DFT results

Task: estimate the r2SCAN+rVV10 result for Zr₂NiTe₄ (Cm).
Answer: energy cost of the most favourable interchange of two atoms of different species 2.83 eV

Q: What does r²SCAN give for CuSi₂Sb₃ (Cc)?
A: The energy cost of the most favourable interchange of two atoms of different species is 0.22 eV.

Q: What does r²SCAN give for RhCuTe₄ (P2/m)?
A: The energy cost of the most favourable interchange of two atoms of different species is 1.00 eV.

Task: estimate the r²SCAN result for NdKO₂ (R3̄m).
Answer: energy cost of the most favourable interchange of two atoms of different species 2.04 eV

Task: estimate the r²SCAN result for AlFeMn (P4/nmm).
Answer: energy cost of the most favourable interchange of two atoms of different species 0.32 eV

Q: What does r²SCAN give for kesterite SnMgCu₂Se₄?
A: The energy cost of the most favourable interchange of two atoms of different species is 0.15 eV.

Q: What does HSE give for V₃AgO₈ (P2₁/m)?
A: The energy cost of the most favourable interchange of two atoms of different species is 2.84 eV.

Q: What does r²SCAN give for Ag2CdSnTe2Se2 (P1) (elements: metals)?
A: The energy cost of the most favourable interchange of two atoms of different species is 0.18 eV.

Task: estimate the r2SCAN+rVV10 result for BiIn₂Se (P4/mmm).
Answer: energy cost of the most favourable interchange of two atoms of different species 0.42 eV

Q: What does r²SCAN give for Heusler ScCu2Ga (Fm-3m)?
A: The energy cost of the most favourable interchange of two atoms of different species is 0.93 eV.

Task: estimate the r²SCAN result for Fe5RhGa6 (Cmmm).
Answer: energy cost of the most favourable interchange of two atoms of different species -0.09 eV

Q: What does r²SCAN give for NiZnBi (F-43m) (remark: another defect is cheaper)?
A: The energy cost of the most favourable interchange of two atoms of different species is 1.08 eV.

Task: estimate the r2SCAN+rVV10 result for Ga₃CuAs₂Te₂ (P4̄m2).
Answer: energy cost of the most favourable interchange of two atoms of different species 0.67 eV

Q: What does r²SCAN give for Ag2ZnSnS4 (I-4)?
A: The energy cost of the most favourable interchange of two atoms of different species is 0.56 eV.

Task: estimate the r²SCAN result for Zn₄Mg₃Sc (P4/mmm).
Answer: energy cost of the most favourable interchange of two atoms of different species 0.25 eV

Task: estimate the r²SCAN result for AlGa₂Fe₆ (P3̄m1) (elements: metals).
Answer: energy cost of the most favourable interchange of two atoms of different species -0.01 eV